Ba₂MoN₂ (No. 148) | r2SCAN | volumetric mass density 4.37 g/cm^3 | cohesive energy 4.59 eV/atom | N(EF) 0.53 per eV per atom
SrCaLu2O5 (Cmcm) | r2SCAN | volumetric mass density 7.28 g/cm^3 | cohesive energy 6.49 eV/atom
MnRhO₃ (No. 194) | r²SCAN+U | volumetric mass density 6.48 g/cm^3
delafossite copper(I) ferrite | r²SCAN+U | volumetric mass density 5.50 g/cm^3 [experiment: density = 5.41 g/cm³ (delafossite)]
SrCO3 (Cmcm) | r2SCAN | volumetric mass density 2.86 g/cm^3 | decomposition energy (negative if stable) 138 meV atom⁻¹ | cohesive energy 5.91 eV/atom [experiment: SrCO3 (strontianite, Pnma): density = 3.785 g/cm³ (X-ray density from cell)]
CaZnS₂ (No. 36) | r2SCAN | volumetric mass density 3.41 g/cm^3 | decomposition energy (negative if stable) 129 meV atom⁻¹ | cohesive energy 3.96 eV/atom
Mg₂SbSe₃F (No. 164) | r²SCAN+rVV10 | volumetric mass density 4.47 g/cm^3 | cohesive energy 3.51 eV/atom
Hg₂Zn₃O₅ (No. 36) | r²SCAN+rVV10 | volumetric mass density 8.23 g/cm^3 | decomposition energy (negative if stable) 77 meV atom⁻¹ | cohesive energy 3.18 eV/atom | N(EF) 0.01 per eV per atom
CaFeO2 (P-421m) | r²SCAN+U | volumetric mass density 4.15 g/cm^3 | decomposition energy (negative if stable) 35 meV atom⁻¹
LaCo2As3 (Pbcm) | r²SCAN+rVV10 | volumetric mass density 7.71 g/cm^3 | decomposition energy (negative if stable) 118 meV atom⁻¹ | cohesive energy 4.55 eV/atom | N(EF) 0.47 per eV per atom
Na₁₂Co₄O(CO₃)₈Cl₃ (No. 2) | r²SCAN+U | volumetric mass density 2.75 g/cm^3 | decomposition energy (negative if stable) 42 meV atom⁻¹
silver(I) selenite (Ag₂SeO₃) (No. 147) | r²SCAN+rVV10 | volumetric mass density 6.56 g/cm^3 | cohesive energy 3.47 eV/atom [experiment: Ag2SeO3 (P21/c): density = 5.93 g/cm³ (298 K)]
LiBe₂AlO₄ (No. 156) | r2SCAN | volumetric mass density 3.24 g/cm^3 | decomposition energy (negative if stable) 26 meV atom⁻¹ | cohesive energy 5.96 eV/atom
trititanium pentaoxide (Ti₃O₅) (No. 5) | r²SCAN+U | volumetric mass density 4.26 g/cm^3 [experiment: Ti3O5 (monoclinic, C2/m): density = 4.24 g/cm³ (theoretical density)]
SrSc₂O₂ (No. 139) | r2SCAN | volumetric mass density 3.24 g/cm^3 | decomposition energy (negative if stable) 110 meV atom⁻¹ | cohesive energy 5.57 eV/atom | N(EF) 0.42 per eV per atom
YCo(BO₃)₂ (No. 13) | r²SCAN+U | volumetric mass density 4.25 g/cm^3 | decomposition energy (negative if stable) 224 meV atom⁻¹
TiCr₂ (No. 227) | r2SCAN | volumetric mass density 6.35 g/cm^3 | decomposition energy (negative if stable) 82 meV atom⁻¹ | cohesive energy 3.80 eV/atom | N(EF) 0.46 per eV per atom
Na₂CoN (No. 164) | r2SCAN | volumetric mass density 3.15 g/cm^3 | decomposition energy (negative if stable) -50 meV atom⁻¹ | cohesive energy 3.04 eV/atom
FeRu₃ (No. 194) | r2SCAN | volumetric mass density 11.38 g/cm^3 | decomposition energy (negative if stable) 102 meV atom⁻¹ | cohesive energy 5.79 eV/atom | N(EF) 0.71 per eV per atom
Ti₂RuO (No. 63) | r2SCAN | volumetric mass density 7.14 g/cm^3 | decomposition energy (negative if stable) 344 meV atom⁻¹ | cohesive energy 6.10 eV/atom | N(EF) 0.77 per eV per atom
vanadia (V₂O₅) (No. 62) | r²SCAN+rVV10 | volumetric mass density 3.55 g/cm^3 | decomposition energy (negative if stable) 24 meV atom⁻¹ | cohesive energy 5.92 eV/atom [experiment: V2O5 (Pmmn): cohesive energy = 5.68 eV per atom (atomization enthalpy at 298 K, from measured heats, thermochemical cycle); V2O5 (rhombic, Pmmn): density = 3.357 g/cm³ (291 K)]
Mn₂IF₃ (No. 7) | r²SCAN+U | volumetric mass density 4.05 g/cm^3
Sc₅Si₂Bi₂ (No. 64) | r²SCAN+rVV10 | volumetric mass density 5.85 g/cm^3 | decomposition energy (negative if stable) -19 meV atom⁻¹ | cohesive energy 4.85 eV/atom | N(EF) 0.59 per eV per atom
Zr4AlSb5 (P21) | r²SCAN+rVV10 | volumetric mass density 7.19 g/cm^3 | cohesive energy 4.81 eV/atom | N(EF) 0.497 per eV per atom
SiTeO₅ (No. 70) | r²SCAN+rVV10 | volumetric mass density 3.28 g/cm^3 | decomposition energy (negative if stable) 107 meV atom⁻¹ | cohesive energy 4.86 eV/atom
3R-LaCuO₂ | r²SCAN+rVV10 | volumetric mass density 5.43 g/cm^3 | decomposition energy (negative if stable) 56 meV atom⁻¹ | cohesive energy 6.02 eV/atom
MnNiAs (Pnma) | r2SCAN | volumetric mass density 7.53 g/cm^3 | decomposition energy (negative if stable) 17 meV atom⁻¹ | cohesive energy 3.98 eV/atom | N(EF) 0.24 per eV per atom
ScZrFe₃Ru (No. 160) | PBEsol | volumetric mass density 7.88 g/cm^3 | decomposition energy (negative if stable) 46 meV atom⁻¹ | N(EF) 0.92 per eV per atom
In₃Al₂N₅ (No. 4) | r2SCAN | volumetric mass density 5.87 g/cm^3 | decomposition energy (negative if stable) 24 meV atom⁻¹ | cohesive energy 4.52 eV/atom
PtSiO₄ (No. 166) | r2SCAN | volumetric mass density 6.99 g/cm^3 | decomposition energy (negative if stable) 397 meV atom⁻¹ | cohesive energy 5.04 eV/atom
Co₃Ge₇ (No. 229) | r2SCAN | volumetric mass density 7.90 g/cm^3 | decomposition energy (negative if stable) 102 meV atom⁻¹ | cohesive energy 4.09 eV/atom | N(EF) 0.17 per eV per atom
AgF (P63/mmc) | r2SCAN | volumetric mass density 5.91 g/cm^3 | cohesive energy 2.94 eV/atom [experiment: AgF (Fm-3m): density = 7.076 g/cm³ (293 K), cohesive energy = 571 kJ/mol (heats of formation)]